LuSbI6 in C2 was studied in r2SCAN+rVV10, where its electron mass within layers equals 2.1 m_e, its electron density of states mass equals 3.0 m_e, its effective density of conduction states at 300 K equals 1.3e+20 per cm³, its distance to the next conduction band equals 0.15 eV, its hole mass equals 1.2 m_e and its hole mass within layers equals 1.1 m_e.
Within r2SCAN+rVV10, thallium yttrium bromide (TlYBr4) in C2/m is found to have an electron mass within layers of 0.85 m_e, an electron density of states mass of 2.2 m_e, an effective density of conduction states at 300 K of 8.4e+19 per cm³, a distance to the next conduction band of 1.10 eV, a hole mass of 0.98 m_e and a hole mass within layers of 0.72 m_e.
LiSO3F (lithium fluorosulfonate) in C2/m was studied in r2SCAN+rVV10, where its electron mass within layers equals 0.68 m_e, its electron density of states mass equals 0.64 m_e, its effective density of conduction states at 300 K equals 1.3e+19 per cm³, its distance to the next conduction band equals 1.80 eV, its hole mass equals 10 m_e and its hole mass within layers equals 8.5 m_e.
C12H8N2NaO8P in P-1 was studied in r2SCAN+rVV10, where its electron mass within layers equals 9.6 m_e, its electron density of states mass equals 8.9 m_e, its effective density of conduction states at 300 K equals 6.6e+20 per cm³, its distance to the next conduction band equals 0.00 eV, its hole mass equals 32 m_e and its hole mass within layers equals 23 m_e.
Within r2SCAN+rVV10, GeAsSe in C2/m is found to have an electron mass within layers of 0.36 m_e, an electron density of states mass of 1.6 m_e, an effective density of conduction states at 300 K of 5e+19 per cm³, a distance to the next conduction band of 0.69 eV, a hole mass of 0.49 m_e and a hole mass within layers of 0.36 m_e.
Within r2SCAN+rVV10, SnGeS3 in P21/c is found to have an electron mass within layers of 0.83 m_e, an electron density of states mass of 1.5 m_e, an effective density of conduction states at 300 K of 4.6e+19 per cm³, a distance to the next conduction band of 0.01 eV, a hole mass of 0.70 m_e and a hole mass within layers of 0.55 m_e.
Ti(HAsO4)2·H2O in P21/c was studied in r2SCAN+rVV10, where its electron mass within layers equals 2.5 m_e, its electron density of states mass equals 7.4 m_e, its effective density of conduction states at 300 K equals 5.1e+20 per cm³, its distance to the next conduction band equals 0.00 eV, its hole mass equals 17 m_e and its hole mass within layers equals 13 m_e.
TlOBr in Pmmn was studied in r2SCAN+rVV10, where its electron mass within layers equals 0.21 m_e, its electron density of states mass equals 0.21 m_e, its effective density of conduction states at 300 K equals 2.4e+18 per cm³, its distance to the next conduction band equals 2.31 eV, its hole mass equals 1.5 m_e and its hole mass within layers equals 1.1 m_e.